First-principles data

At the HSE level, the vacancy adjacent to fluorine at an interstitial site in Ge (lowest-energy configuration for each charge state) (remark: it may have changed its form) shows an ε(+1/0) − E_VBM at -2% (001) biaxial strain, lowest-energy orientation of 0.062 eV.